Simulation summary

| Compound | Space group | Case | Functional | Mean distance to the nearest neighbour [Å] | Mean distance from the Ga site to its 4 nearest neighbours [Å] |
|---|---|---|---|---|---|
| Sr4Ga6O12Te | I-43m | on the lattice of Sr4Al6O12Te | DFT-HSE06 | 1.963 | 1.806 |